With r2SCAN, we obtain for CaTa4N6 (Cmcm, orthorhombic) a states at the Fermi level per eV per atom of its element (Ca 3d) of 0.013, a states at the Fermi level per eV per atom of its element (Ta 5d) of 0.31 and a states at the Fermi level per eV per atom of its element (N 2p) of 0.068.
Calculations on YAuGe (P63mc, hexagonal) with r2SCAN yield a states at the Fermi level per eV per atom of its element (Y 4d) of 0.26, a states at the Fermi level per eV per atom of its element (Au 5d) of 0.028, a states at the Fermi level per eV per atom of its element (Ge 4s) of 0.006 and a states at the Fermi level per eV per atom of its element (Ge 4p) of 0.050.